r2SCAN+SOC gives rhombohedral HgMgS4Zn2(11-20) (R3m) (d_slab = 5.9 Å) (remark: doubtful: it includes the strain energy of another functional's geometry) a surface energy of 0.46 J/m2.
PBEsol+D3(BJ) gives monoclinic Ge3Se4(010) (C2/m) (d_slab = 3.7 Å) (remark: doubtful: it includes the strain energy of another functional's geometry) a surface energy of 0.51 J/m2.
hybrid DFT (HSE06) gives orthorhombic IrPTe(010) (Pca21) (d_slab = 6.1 Å) a surface energy of 0.84 J/m2.
hybrid DFT (HSE06) predicts that monoclinic InPd3Sn(100) (C2/m) (d_slab = 19.4 Å) (remark: doubtful: it includes the strain energy of another functional's geometry) has a surface energy of 0.89 J/m2.
HISS+SOC gives the (110) surface of Ca5Ag (P4/mmm) (10.7 Å film) (remark: doubtful: it includes the strain energy of another functional's geometry) a surface energy of 0.49 J/m2.
hybrid DFT (HSE06) gives tetragonal Ca4PbTe5(001) (I4/mmm) (d_slab = 15.8 Å) a surface energy of 0.32 J/m2.
DFT (r2SCAN) gives the (110) surface of V2MoMn (Fm-3m) (4.2 Å film) a surface energy of 2.95 J/m2.
DFT (LDA) predicts that orthorhombic AlGa2N3(100) (Cmc21) (d_slab = 14.2 Å) (remark: doubtful: it includes the strain energy of another functional's geometry) has a surface energy of 2.19 J/m2.
MACE-MPA-0 (machine-learned potential) predicts that the (001) surface of Cr4AlTe8 (F-43m) (11.1 Å film) has a surface energy of 0.21 J/m2.
DFT (LDA) predicts that the (11-20) surface of FeCoNi3 (R3m) (8.6 Å film) (remark: doubtful: it includes the strain energy of another functional's geometry) has a surface energy of 3.39 J/m2.
DFT (PBEsol) predicts that hexagonal Ba2Pt3Zn6(10-10) (P-62m) (d_slab = 13.5 Å) has a surface energy of 0.78 J/m2.
mBEEF predicts that the (010) surface of Ag2GeTe3 (Cc) (6.7 Å film) (remark: doubtful: it includes the strain energy of another functional's geometry) has a surface energy of 0.27 J/m2.
r2SCAN+rVV10 predicts that tetragonal Mn3TaV2(101) (P4/mmm) (d_slab = 8.3 Å) (remark: doubtful: it includes the strain energy of another functional's geometry) has a surface energy of 3.88 J/m2.
optB88-vdW predicts that the (0001) surface of BaPb3 (R-3m) (14.3 Å film) (remark: doubtful: it includes the strain energy of another functional's geometry) has a surface energy of 0.47 J/m2.
hybrid DFT (HSE06) predicts that tetragonal Al5Pd2Zr(100) (I4/mmm) (d_slab = 10.2 Å) (remark: doubtful: it includes the strain energy of another functional's geometry) has a surface energy of 1.72 J/m2.
DFT (r2SCAN) gives tetragonal H4NiRb2(100) (I4/mmm) (d_slab = 11.7 Å) a surface energy of 0.25 J/m2.